According to DFT-HSE06, Sc_{Ca} in fluorite calcium fluoride has a nearest-neighbour Sc–F distance, charge state +1 of 2.17 Å, a displacement of Sc from the lattice site in charge state +1 of 0.00 Å, a nearest-neighbour Sc–F distance, charge state 0 of 2.32 Å, a displacement of Sc from the lattice site in charge state 0 of 0.00 Å, a nearest-neighbour Sc–F distance, charge state -2 of 2.28 Å and a displacement of Sc from the lattice site in charge state -2 of 0.27 Å.